According to DFT-r2SCAN, a Se dopant on an O site in cubic In₂O₃ (total spin moment of 1 μB in the +1 charge state and 0 μB in the 0 charge state) (remark: one charge is never the lowest (negative U); this method missed its lab check) has an E(+/0) - E_VBM of 0.78 eV and an E_CBM - E(+/0) of 0.89 eV.
According to DD-r2SCAN, a Ga dopant on a Zn site neighboring the O vacancy in B4 ZnO (total spin moment of 1 μB in the +2 charge state and 0 μB in the +1 charge state) (remark: one charge is never the lowest (negative U); the pair isn't bound at some charges) has an E(2+/+) - E_VBM of 1.40 eV and an E_CBM - E(2+/+) of 1.95 eV.
According to DD-r2SCAN, a Hf dopant on a Ga site neighboring the O self-interstitial in beta-Ga₂O₃ (C2/m, #12) (minimum-energy configuration at every charge state) (remark: the pair may not be bound; not checked against measurements) has an E(2+/+) - E_VBM of 1.52 eV, a dε(+2/+1)/dP, referenced to the VBM of -5 meV/GPa and a pressure coefficient of the (+2/+1) transition level relative to the conduction band, as depth below the CBM of 50 meV/GPa.
At the HISS level, Ge on Al's site next to a vacancy of N in wurtzite AlN (P63mc) (net spin 1 μB at charge -1 and 0 μB at charge -2, in a metastable form at charge -2) (remark: one charge is never the lowest (negative U); this method missed its lab check) shows an E(-/2-) - E_VBM of 5.81 eV and an E_CBM - E(-/2-) of 0.81 eV.
According to r2SCAN+rVV10 with spin–orbit coupling, Si on Se's site in free-standing monolayer 1T-ZrSe2 (remark: a shallow level, mostly set by the cell's size; depends on the cell's size; such values missed their lab check) has an E(2+/+) - E_VBM of 0.30 eV, an E_CBM - E(2+/+) of 0.39 eV and a (+2/+1) charge transition level relative to the vacuum level of -5.53 eV.
At the r2SCAN with HSE06 band edges level, As in an interstitial position in rhombohedral perovskite LaAlO₃ (remark: a lower state may be missing; the guest may have taken a host atom's site; not converged with the cell's size; r2SCAN misplaces the host's 4f levels; the host's gap may be too narrow) shows an E(-/3-) - E_VBM of 4.29 eV and an E_CBM - E(-/3-) of 1.03 eV.
According to DFT-HSE06, Au on Si's site next to interstitial Cr in diamond cubic Si (Fd-3m) (net spin 3 μB at charge 0 and 4 μB at charge -1) has an E(0/-) - E_VBM of 1.02 eV and an E_CBM - E(0/-) of 0.12 eV.
According to DD-RSH-CAM, a Ta dopant on an In site in ordered In₀.₂₅Al₀.₇₅As (P-43m, #215) (chemically ordered alloy) (remark: spin-orbit coupling matters here, and is left out; less sure for a partly filled d or f shell; a charge may not be stable) has an E(0/-) - E_VBM of 2.23 eV and an E_CBM - E(0/-) of 0.03 eV.
At the DFT-HSE06 level, a N dopant on a C site neighboring N in an interstitial position in 4H-SiC (C_h site, net magnetic moment 1 μB at q = +1 and 0 μB at q = 0, not the lowest-energy form but a metastable one at q = +1) shows an E(+/0) - E_VBM of 0.26 eV and an E_CBM - E(+/0) of 2.88 eV.
According to DFT-r2SCAN, an As dopant on a Ge site neighboring a Sb dopant on a Ge site in tetragonal GeO₂ (minimum-energy configuration at every charge state) (remark: the pair may not be bound; its two charges lie on unlike sites or axes; not checked against measurements) has an E(2+/0) - E_VBM of 2.28 eV, a dε(+2/0)/dP, referenced to the VBM of 33 meV/GPa and a pressure coefficient of the (+2/0) transition level relative to the conduction band, as depth below the CBM of 18 meV/GPa.
At the DFT-r2SCAN level, W in an interstitial position in m-HfO₂ (total spin moment of 1 μB in the -1 charge state and 0 μB in the -2 charge state) (remark: this method missed its lab check) shows an E(-/2-) - E_VBM of 4.33 eV and an E_CBM - E(-/2-) of 0.26 eV.
According to DFT-r2SCAN, a Cr dopant on a La site in hexagonal La₂O₃ (total spin moment of 1 μB in the +2 charge state and 2 μB in the +1 charge state) (remark: this method missed its lab check) has an E(2+/+) - E_VBM of 1.03 eV and an E_CBM - E(2+/+) of 3.20 eV.